crystal & symmetry & method & result \\
\hline
PtAl4 & I4/mmm, #139 & LDA & lowest optical phonon at the zone centre (negative if imaginary) 70.79 cm⁻¹ \\
Hg3ZnSe2Te2 & Pmm2, #25 & r2SCAN & lowest optical phonon at the zone centre (negative if imaginary) 16.10 cm⁻¹; mean lattice thermal conductivity at 300 K 0.487 W/(m K); mean lattice thermal conductivity at 300 K with a single isotope of each element 0.488 W/(m K) \\